## hydroxylated β-Ga2O3(010) slab with initial terminal and bridging OH densities of 5.8 and 5.8 nm⁻², respectively, and Cl in place of 2.9 OH per nm², reaction OH(surface) + 1/2 Cl2(g) → Cl(surface) + 1/2 O2(g) + 1/2 H2(g), surface unit cell of 1.37 nm²
HSE06//r2SCAN+rVV10 results
remark: not checked against measurements
mean ΔE_rxn from zero up to this coverage: 1.06 eV

## rearranged form of hydroxylated hexagonal La2O3(0001), with OH, after adsorbing 0.8 HCl per nm², reaction HCl(g) → HCl(surface, split or whole), 1.20 nm² cell
r2SCAN+rVV10 results
remark: not checked against measurements
mean ΔE_rxn from zero up to this coverage: -2.48 eV

## initially bare rutile TiO2(110), after replacing 3.5 O per nm² by 2 Cl each, reaction O(surface) + Cl2(g) → 2 Cl(surface) + 1/2 O2(g), 1.15 nm² cell
r2SCAN+rVV10 results
remark: not checked against measurements; sensitive to the slab's thickness
mean ΔE_rxn from zero up to this coverage: -0.41 eV

## Si(100)-(2×1), with one OH and one H on each dimer, and every OH on the same side of the row, after replacing 2.5 OH per nm² by F, reaction OH(surface) + 1/2 F2(g) → F(surface) + 1/2 O2(g) + 1/2 H2(g), 1.18 nm² cell
RPBE//r2SCAN+rVV10 results
remark: r2SCAN+rVV10 missed its lab check on metals
mean ΔE_rxn from zero up to this coverage: -0.73 eV

## initially bare Si0.5Ge0.5(100), with buckled dimers (p(2×2)), after adsorbing 0.8 HF per nm², reaction HF(g) → HF(surface, split or whole), surface unit cell of 1.23 nm²
r2SCAN+rVV10 results
remark: this method missed its lab check on metals; one random arrangement of the alloy
mean ΔE_rxn from zero up to this coverage: -2.62 eV

## initially bare Pt(111), after adsorbing 7.5 H per nm², reaction 1/2 H2(g) → H(surface), 0.80 nm² cell
rev-vdW-DF2//r2SCAN+rVV10 results
remark: r2SCAN+rVV10 missed its lab check; r2SCAN+rVV10's magnetism here may be an artefact
mean ΔE_rxn from zero up to this coverage: -0.44 eV
mean energy change of the reaction on going from 5.0 nm⁻² to this coverage: -0.40 eV

## initially bare CoSi2(111), ending in a Si-Co-Si trilayer, after adsorbing 24.6 F per nm², reaction HF(g) → F(surface) + 1/2 H2(g), surface unit cell of 1.10 nm²
rev-vdW-DF2//r2SCAN+rVV10 results
remark: not checked against measurements; a rebuilt layer, which a real surface needn't reach
mean ΔE_rxn from zero up to this coverage: -1.12 eV

## Cl/NiAl(110) with 17.3 Cl atoms nm⁻² adsorbed on the originally clean surface, reaction HCl(g) → Cl(surface) + 1/2 H2(g), surface unit cell of 0.92 nm²
RPBE//r2SCAN+rVV10 results
remark: r2SCAN+rVV10 missed its lab check; a rebuilt layer, which a real surface needn't reach
mean ΔE_rxn from zero up to this coverage: -0.50 eV

## initially bare β-Si3N4(10-10), after replacing 0.8 N per nm² by 3 Cl each, reaction N(surface) + 3 HCl(g) → 3 Cl(surface) + NH3(g), 1.32 nm² cell
r2SCAN+rVV10 results
remark: not checked against measurements; a rebuilt layer, which a real surface needn't reach
mean ΔE_rxn from zero up to this coverage: -7.26 eV

## Br-adsorbed Cu(110) (θ = 11.2 Br/nm², initially adsorbate-free surface), reaction HBr(g) → Br(surface) + 1/2 H2(g), surface unit cell of 0.72 nm²
RPBE//r2SCAN+rVV10 results
remark: r2SCAN+rVV10 missed its lab check; a rebuilt layer, which a real surface needn't reach
mean ΔE_rxn from zero up to this coverage: -0.56 eV

## hydroxylated monoclinic HfO2(001), with 7.6 bridging OH per nm², after replacing 7.6 OH per nm² by F, reaction OH(surface) + 1/2 F2(g) → F(surface) + 1/2 O2(g) + 1/2 H2(g), 1.05 nm² cell
rev-vdW-DF2//r2SCAN+rVV10 results
remark: not checked against measurements
mean ΔE_rxn from zero up to this coverage: -0.63 eV

## initially bare InP(110), after adsorbing 10.9 H per nm², reaction 1/2 H2(g) → H(surface), 1.47 nm² cell
rev-vdW-DF2//r2SCAN+rVV10 results
remark: r2SCAN+rVV10 missed its lab check on metals; a rebuilt layer, which a real surface needn't reach
mean ΔE_rxn from zero up to this coverage: -0.03 eV
mean energy change of the reaction on going from 8.2 nm⁻² to this coverage: 0.36 eV

## rearranged form of amorphous InGaZnO4 with OH, after replacing 3.4 OH per nm² by Br, reaction OH(surface) + HBr(g) → Br(surface) + H2O(g), 1.16 nm² cell
(RPA+rSE)@PBEsol//r2SCAN+rVV10 results
remark: not checked against measurements; a rebuilt layer, which a real surface needn't reach; one patch of a glass that a learned potential made
mean ΔE_rxn from zero up to this coverage: -0.68 eV

## H/AlN(10-10) with 19.4 H atoms nm⁻² adsorbed on the originally clean surface, reaction H(g) → H(surface), surface unit cell of 0.93 nm²
HSE06//r2SCAN+rVV10 results
remark: not checked against measurements; a rebuilt layer, which a real surface needn't reach
mean ΔE_rxn from zero up to this coverage: -2.67 eV

## monolayer MoS2, after replacing 8.6 S per nm² by 2 O each, reaction S(surface) + 2 H2O(g) → 2 O(surface) + H2S(g) + H2(g), 1.40 nm² cell
rev-vdW-DF2//r2SCAN+rVV10 results
remark: not checked against measurements; a rebuilt layer, which a real surface needn't reach
mean ΔE_rxn from zero up to this coverage: 2.41 eV
mean energy change of the reaction on going from 5.7 nm⁻² to this coverage: 2.27 eV

## hydroxylated wurtzite ZnO(0001), with 5.6 bridging OH per nm², after replacing 3.7 OH per nm² by F, reaction OH(surface) + 1/2 F2(g) → F(surface) + 1/2 O2(g) + 1/2 H2(g), 1.08 nm² cell
rev-vdW-DF2//r2SCAN+rVV10 results
remark: not checked against measurements; the polar slab has an unscreened field
mean ΔE_rxn from zero up to this coverage: -0.66 eV

## Ru(0001) precovered with 1/4 ML O in hcp hollow sites (2×2) after adsorption of 15.9 F atoms per nm², reaction 1/2 F2(g) → F(surface), surface unit cell of 1.01 nm²
r2SCAN+rVV10 results
remark: this method missed its lab check; a rebuilt layer, which a real surface needn't reach
mean ΔE_rxn from zero up to this coverage: -2.61 eV
mean energy change of the reaction on going from 11.9 nm⁻² to this coverage: -2.03 eV

## initially bare Al(111), after adsorbing 3.6 S per nm², reaction S(g) → S(surface), 0.83 nm² cell
RPBE//r2SCAN+rVV10 results
remark: r2SCAN+rVV10 missed its lab check
mean ΔE_rxn from zero up to this coverage: -4.54 eV

## fluorinated rutile SnO2 (110) facet with 4.7 × 10¹⁴ terminal F/cm² and 4.7 × 10¹⁴ bridging F/cm², after replacement of 2.3 × 10¹⁴ O/cm² by 2 F each, reaction O(surface) + F2(g) → 2 F(surface) + 1/2 O2(g), surface unit cell of 1.29 nm²
RPBE//r2SCAN+rVV10 results
remark: not checked against measurements; a rebuilt layer, which a real surface needn't reach; sensitive to the slab's thickness
mean ΔE_rxn from zero up to this coverage: -3.28 eV

## S-adsorbed Ni(111) (θ = 9.6 S/nm², initially adsorbate-free surface), reaction S(g) → S(surface), surface unit cell of 0.62 nm²
RPBE//r2SCAN+rVV10 results
remark: r2SCAN+rVV10 missed its lab check; a rebuilt layer, which a real surface needn't reach; its electronic state is in doubt
mean ΔE_rxn from zero up to this coverage: -3.98 eV

## initially bare MgO(100), after replacing 2.8 O per nm² by 2 F each, reaction O(surface) + 2 HF(g) → 2 F(surface) + H2O(g), 1.41 nm² cell
HSE06//r2SCAN+rVV10 results
remark: not checked against measurements; a rebuilt layer, which a real surface needn't reach
mean ΔE_rxn from zero up to this coverage: -2.02 eV
mean energy change of the reaction on going from 0.7 nm⁻² to this coverage: -2.25 eV

## rearranged F-bearing amorphous SiO2 surface in which 4.1 O atoms per nm² have each been replaced by 2 F, reaction O(surface) + F2(g) → 2 F(surface) + 1/2 O2(g), surface unit cell of 1.45 nm²
RPBE//r2SCAN+rVV10 results
remark: not checked against measurements; a rebuilt layer, which a real surface needn't reach; one patch of a glass that a learned potential made
mean ΔE_rxn from zero up to this coverage: -3.89 eV

## Cl/RuAl(110) with 4.0 Cl atoms nm⁻² adsorbed on the originally clean surface, reaction 1/2 Cl2(g) → Cl(surface), surface unit cell of 1.00 nm²
rev-vdW-DF2//r2SCAN+rVV10 results
remark: r2SCAN+rVV10 missed its lab check; r2SCAN+rVV10's magnetism here may be an artefact
mean ΔE_rxn from zero up to this coverage: -2.27 eV
mean energy change of the reaction on going from 1.0 nm⁻² to this coverage: -2.27 eV

## F-adsorbed Mo(100) (θ = 15.2 F/nm², initially adsorbate-free surface), reaction F(g) → F(surface), surface unit cell of 0.79 nm²
RPBE//r2SCAN+rVV10 results
remark: r2SCAN+rVV10 missed its lab check; r2SCAN+rVV10's magnetism here may be an artefact
mean ΔE_rxn from zero up to this coverage: -4.52 eV